Compound	Method	Closest Ti(ads)–Si(surf) contact [Å]	Nearest-neighbour distance from adsorbate Ti to surface Ti [Å]	Closest N(ads)–Si(surf) contact [Å]	d_Ti–N of the adsorbed species [Å]	d_C–N of the adsorbed species [Å]	d_Ti–Cl of the adsorbed species [Å]
Ti(N(CH3)2)Cl adsorbed on Si-terminated C49-TiSi2(021) (axes a < c < b)	rev-vdW-DF2	2.55	2.87	1.85	2.16	1.48	2.25